Calculated properties

Formula	Symmetry	Case	Method	Remark	Formation energy E_f [eV]
MgBeZn2O4	I-42m	neutral Zn vacancy, 40-atom cell, from the pure elements	PBEsol	-	5.63
CrTi2ZrN4	I4/mmm	neutral Zr-site vacancy (V_Zr), 32 atoms per supercell, pure elements as reference	MACE-MPA-0 (machine-learned potential)	-	3.37
ZrNb2N3	P-6m2	neutral Nb antisite on the Zr site (Nb_Zr), 48 atoms per supercell, pure elements as reference	HSE06	doubtful: it includes the strain energy of another functional's geometry	1.06
Ba2AgB2O6	C2/m	neutral Ag-site vacancy (V_Ag), 66 atoms per supercell, pure elements as reference	vdW-DF-cx	doubtful: it includes the strain energy of another functional's geometry	0.86